Computed values

crystal  case  theory  remark  result
methylated amorphous SiO2 with 2.8 Si-CH3/nm² and 1.4 OH/nm² (model of SiOCH)  trichloro(cyclopentadienyl)hafnium adsorbed, simulation cell cross-section 1.45 nm²  transition-state theory on ωB97M-V//r²SCAN+rVV10  not checked against measurements; one patch of a glass that a learned potential made; the slab may have a lower form  Arrhenius activation energy for molecular desorption (250 °C) 0.78 eV; common logarithm of k_des in s⁻¹ for the molecularly adsorbed species leaving intact at 150 °C 9.4; common logarithm of k_des in s⁻¹ for the molecularly adsorbed species leaving intact at 250 °C 11.1; common logarithm of k_des in s⁻¹ for the molecularly adsorbed species leaving intact at 350 °C 12.3; common logarithm of k_des in s⁻¹ for the molecularly adsorbed species leaving intact at 450 °C 13.2
a-Si3N4 with an areal density of 4.3 per nm² for NH2 and 4.3 per nm² for NH  tricarbonyl(cycloheptatriene)molybdenum adsorbed on a full inhibitor layer of butanal (bound by butanal → C4H8O*; 0.9 per nm²), simulation cell cross-section 1.16 nm²  transition-state theory on ωB97M-V//r²SCAN+rVV10  not checked against measurements; one patch of a glass that a learned potential made; the slab has a lower form; with estimated vibrations  Arrhenius activation energy for molecular desorption (250 °C) 0.87 eV; common logarithm of k_des in s⁻¹ for the molecularly adsorbed species leaving intact at 150 °C 7.6; common logarithm of k_des in s⁻¹ for the molecularly adsorbed species leaving intact at 250 °C 9.6; common logarithm of k_des in s⁻¹ for the molecularly adsorbed species leaving intact at 350 °C 10.9
bare (110) face of tungsten  tetrakis(ethylmethylamido)hafnium adsorbed on a full inhibitor layer of aniline (bound by aniline → C6H6N* + ½ H2; 2.0 per nm²), less one molecule per cell,, simulation cell cross-section 1.48 nm²  transition-state theory on rev-vdW-DF2//r²SCAN+rVV10  not checked against measurements; with estimated vibrations  Arrhenius activation energy for molecular desorption (250 °C) 1.65 eV; common logarithm of k_des in s⁻¹ for the molecularly adsorbed species leaving intact at 150 °C 4.4; common logarithm of k_des in s⁻¹ for the molecularly adsorbed species leaving intact at 250 °C 8.2; common logarithm of k_des in s⁻¹ for the molecularly adsorbed species leaving intact at 350 °C 10.8